{"formula": "TaN", "sg": "P-6m2", "case": "WC-type structure, in compression along [0001], other stresses relaxed", "xc": "RPBE", "remark": "past the first instability in r2SCAN", "compressive load per unit instantaneous area at 22% axial shortening [GPa]": 283.1, "compressive load per unit instantaneous area at 24% axial shortening [GPa]": 317.9, "compressive load per unit instantaneous area at 24.6% axial shortening [GPa]": 318.3, "compressive load per unit instantaneous area at 25% axial shortening [GPa]": 319.2, "compressive load per unit instantaneous area at 25.5% axial shortening [GPa]": 313.4, "compressive load per unit instantaneous area at 26% axial shortening [GPa]": 242.9}